1. hydroxylated α-cristobalite SiO2(101) (single silanols, 4.9 OH/nm²), reaction O-GeH3* + NH3 → O-GeH2(NH2)* + H2 (co-reactant's ligand exchange; following O-H* + Ge2H6 → O-GeH3* + GeH4; the grafted Ge is bonded to one O of the surface; GeH3 = germyl), 1.63 nm² cell: rev-vdW-DF2//r2SCAN+rVV10 (remark: r2SCAN+rVV10 missed its lab check on barriers) barrier height ΔE‡ referenced to the adsorbed reactant state 1.70 eV, relative energy of the TS (separated reactants = 0) 1.00 eV, backward activation energy from the adsorbed product complex 1.43 eV